Simulation summary

Crystal & System & Method & Remark & Log10 of the uptake rate on Ru(0001) over that on AlN (150 °C) & Log10 of the uptake rate on Ru(0001) over that on AlN (250 °C) & Log10 of the uptake rate on Ru(0001) over that on AlN (350 °C) \\
\hline
bare Ru(0001) versus AlN(0001), with NH2 on three in four of the top Al atoms and NH3 on the rest & initial uptake of tricarbonyl(trimethylenemethane)ruthenium after the inhibitor (dimethylamino)trimethylsilane (100 Pa; a layer with a one-molecule gap in each cell wherever it stays), precursor at 10 Pa & transition-state theory on rev-vdW-DF2//r2SCAN+rVV10 (no better than guessing on published processes) & this method missed its lab check on sticking probabilities; first steps on ideal surfaces, not a film's selectivity; this approach missed its lab check on selectivity; uptake on AlN may be too low; uptake on Ru(0001) may be too high & 20.4 & 17.3 & 15.1 \\